Simulation summary

Within RPBE, Ti on Ru's site in Ru2Al3 (I4/mmm) (remark: not checked against measurements) is found to have a defect formation energy relative to the lowest-energy Ti site at the Ru-rich limit where a native defect becomes spontaneous of 3.48 eV, a defect formation energy relative to the lowest-energy Ti site at the Al-rich limit where a native defect becomes spontaneous of 0.02 eV and a formation energy relative to the most stable Ti site, at the midpoint of the chemical potential range of 1.75 eV.
Ti on Co's site in CoSi (P213) was studied in r²SCAN (remark: not checked against measurements; it's magnetic in only some functionals), where its defect formation energy relative to the lowest-energy Ti site at the Co-rich limit where a native defect becomes spontaneous equals 3.23 eV, its defect formation energy relative to the lowest-energy Ti site at the Si-rich limit where a native defect becomes spontaneous equals 0.00 eV and its formation energy relative to the most stable Ti site, at the midpoint of the chemical potential range equals 1.55 eV.
Within GGA-PBEsol, a substitutional Ti impurity at the Si site in Mo$_{3}$Si (trimolybdenum silicide) (Pm$\bar{3}$n) (remark: not checked against measurements) is found to have a defect formation energy relative to the lowest-energy Ti site at the Mo-rich limit where a native defect becomes spontaneous of 0.00 eV, a defect formation energy relative to the lowest-energy Ti site at the Si-rich limit where a native defect becomes spontaneous of 3.49 eV and a formation energy relative to the most stable Ti site, at the midpoint of the chemical potential range of 1.63 eV.
Within RPBE, a substitutional Ti impurity at the Al site in Ni$_{2}$Al$_{3}$ intermetallic (P$\bar{3}$m1) (crystallographic position 2d, occupied by Al in the ideal crystal) (remark: not checked against measurements) is found to have a defect formation energy relative to the lowest-energy Ti site at the Ni-rich limit where a native defect becomes spontaneous of 0.26 eV, a defect formation energy relative to the lowest-energy Ti site at the Al-rich limit where a native defect becomes spontaneous of 0.86 eV and a formation energy relative to the most stable Ti site, at the midpoint of the chemical potential range of 0.56 eV.